## fluorinated alpha-Al2O3(0001), 10.2 F/nm², ligand transfer F* + SiCl4 → Cl* + SiFCl3, which hands Cl to a top Al atom (originally bonded to 2 O and 2 F; already with 1 Cl in place of as many F), periodic surface cell, 1.37 nm² in area
RPBE//r2SCAN+rVV10 results
remark: r2SCAN+rVV10 missed its lab check on barriers; a lower path may exist; the starting surface has a lower form
barrier height measured from the adsorbed state: 2.10 eV
energy of the TS referenced to the separated reactants: 2.53 eV
E_a,rev (from the adsorbed products): 1.04 eV

## Q³ α-cristobalite SiO2(101) surface (4.9 SiOH nm⁻²), band of the O-H stretch of hydrogen-bonded OH bonded to Hf and Si (one mode per cell) at the reacting site before the step O-HfCl3* + iPrOH → O-HfCl2(OiPr)* + HCl (earlier: HfCl4 binds at O-H and loses Cl as HCl), computational cell 1.6 nm² in area
rev-vdW-DF2 results
remark: not checked against measurements
infrared band strength per cell for out-of-plane polarisation: 1.0 km/mol

## indium gallium oxide (amorphous, 2 In per 1 Ga), O atom (bonded to 3 In; 3.03 Å from the defect) at an O vacancy (charge 0; the missing O was bonded to 2 In and 1 Ga; nearest metals In at 1.9 Å, In at 2.1 Å, Ga at 2.2 Å, In at 3.6 Å and In at 3.6 Å)
LAK on r2SCAN geometries results
remark: such values missed their lab check; a learned potential made the glass; it may ionize in a larger cell
¹⁷O quadrupole coupling C_Q (eQV_zz/h): 4.86 MHz

## the transition state of the gas-phase ligand exchange Rh(Me-amd)(CO)2 + Zn(C2H5)2 → Rh(C2H5)(CO)2 + Zn(Me-amd)(C2H5), singlet path; Me-amd: N,N'-dimethylacetamidinate
ωB97X-D3(BJ) results
distance between the Zn and N atoms of the bond being made: 2.15 angstrom
Mayer bond order of the developing zinc–nitrogen bond: 0.23

## h-BN (P63/mmc), Be on B's site next to C on B's site, at the measured lattice, charge -1, spin 1/2, about Cs symmetry, nucleus: N with 1 C at 1.36 Å, 1 B at 1.41 Å and 1 Be at 1.56 Å, 1.36 Å from the atom with the most spin
HSE results
principal component of A(¹⁴N) with the smallest absolute value: -3.91 MHz
principal component of A(¹⁴N) with the second-largest magnitude: -8.32 MHz
largest-magnitude principal value of the ¹⁴N hyperfine tensor: -8.66 MHz
core-polarization contribution to the ¹⁴N isotropic hyperfine coupling constant: -0.28 MHz

## reaction Co(tmeda)Cl2* → Co(CH3N(CH2)CH2CH2N(CH3)CH3)Cl2* + H* on Si-terminated CoSi2(111) precovered with 8.1 Cl per nm², 1.49 nm² cell, tmeda: tetramethylethylenediamine
harmonic transition-state theory on RPBE//rev-vdW-DF2 results
remark: the barrier may be far too high, as the path may not begin at the reactant's lowest pose; the surface itself rearranges; may be too fast, as any rise to the separated fragments isn't counted
base-10 logarithm of the reaction probability per incident gas molecule at 300 °C, if not blocked by the layer: -36.2

## amorphous InGaZnO_x (In/Ga/Zn molar ratio 5/1/6), In atom (bonded to 5 O at 2.06 to 2.21 Å), defect-free quenched configuration #5
LAK on r2SCAN geometries results
remark: such values missed their lab check, which had only other elements; a learned potential made the glass
C_Q(¹¹⁵In): -137 MHz

## indium gallium oxide (amorphous, 3 In per 1 Ga), O atom (bonded to 1 In and 2 Ga; to 2 In and 2 Ga without the defect; 2.62 Å from the defect) at interstitial H (charge +1; as a hydroxyl; nearest metals Ga at 2.5 Å, In at 2.5 Å, Ga at 2.7 Å, In at 2.7 Å and Ga at 3.0 Å)
LAK on r2SCAN geometries results
remark: such values missed their lab check; a learned potential made the glass; includes a lasting rearrangement of the glass
¹⁷O quadrupole coupling C_Q (eQV_zz/h): 3.87 MHz

## indium zinc oxide (amorphous, 1 In per 5 Zn), O atom (bonded to 2 In and 2 Zn; 2.84 Å from the defect) at an O vacancy (charge 0; the missing O was bonded to 2 In and 2 Zn; nearest metals In at 1.2 Å, Zn at 2.0 Å, In at 2.5 Å, Zn at 2.7 Å and Zn at 3.6 Å)
r²SCAN results
remark: not checked against measurements; a learned potential made the glass; with the core hole its sign may differ
O 1s binding energy shift in the initial-state approximation, relative to the O mean in the pristine film: -0.13 eV
change in the atom's initial-state O 1s binding energy on introducing the defect: 0.04 eV

## ordered Hf0.5Zr0.5O2 (Pc), vacancy–Mg complex (V(O)–Mg(Hf)), ordered phase of the alloy, minimum-energy defect configuration at each q
HSE results
remark: the supercell may bias an open shell's anisotropy; a doubtful electronic state; its two charges lie on unlike sites or axes; not checked against measurements
ε(-1/-2) − E_VBM at ΔV/V = -1.5% (hydrostatic): 4.508 eV
ε(-1/-2) − E_VBM at ΔV/V = +1.5% (hydrostatic): 4.565 eV
Fermi level above E_V at which the stable charge state changes between -1 and -2, with -2% biaxial strain in the (001) plane: 4.571 eV
Fermi level above E_V at which the stable charge state changes between -1 and -2, with +2% biaxial strain in the (001) plane: 4.537 eV
ε(-1/-2) − E_VBM under [100] uniaxial stress at -1% strain: 4.527 eV
ε(-1/-2) − E_VBM under [100] uniaxial stress at +1% strain: 4.540 eV

## GeH4 adsorbed on fluorinated rutile SnO2(110), with 4.7 terminal F and 4.7 bridging F per nm², coverage 0.78 per nm², intact
HSE06-D3//r2SCAN+rVV10 results
remark: not checked against measurements; depends on the slab's thickness; at best metastable, as a reacted form is lower in r2SCAN+rVV10
adsorption energy (negative if bound): -0.27 eV

## single layer of WSe2, one impact of a neutral 35 eV Ar atom, incident perpendicular to a 0 K slab, targeted 0.1 Å from the middle of the widest opening between the top atoms, undeflected path passing 1.81 Å from one top Se atom and 1.94 Å from another, depths positive below and negative above the uppermost host atom
r2SCAN molecular dynamics results
remark: one trajectory, not a mean
projectile depth after 28.4 fs: -0.20 angstrom
projectile depth after 36.9 fs: 0.44 angstrom
projectile depth after 83.9 fs: 2.41 angstrom
projectile depth after 186 fs: 2.66 angstrom
projectile depth after 237.3 fs: 5.28 angstrom
projectile depth after 265.1 fs: 7.24 angstrom

## Ta4N5 (I4/m), interstitial W (W(i)) diffusion
r²SCAN results
net atomic charge of W from Bader analysis, lowest-energy state: 1.44 e
magnetic moment of W in the lowest-energy state: 0.26 μ_B
defect-induced volume change upon relaxation, lowest-energy state: 6.3 Å3
minimum W-N distance in the ground state: 2.17 angstrom

## hydroxylated monoclinic HfO2(001), with 7.6 bridging OH per nm², reaction O-H* + O-GaMe2* → (O)2GaMe* + CH4 (later ligand exchange; following O-H* + GaMe3 → O-GaMe2* + CH4; the grafted Ga is bonded to two O of the surface), 1.06 nm² cell
r2SCAN+rVV10 results
remark: this method missed its lab check on barriers; may be largely strain
energy barrier: 1.58 eV
E_a,rev (from adsorbed products): 1.45 eV

## anatase TiO2 (I41/amd), interstitial Ar, in the lowest form on its migration path
GGA-PBEsol results
remark: a rival form or path lies close; not checked against measurements
V_rel (q = 0): 9.8 Å3

## Cl substituting for Ir at the Σ5 (310)[001] symmetric tilt grain boundary in CsCl-type IrAl, one solute atom per 0.85 nm²
r²SCAN results
remark: not checked against measurements
segregation energy at the most stable site, relative to a substitutional site in bulk IrAl (negative = favorable segregation): -2.03 eV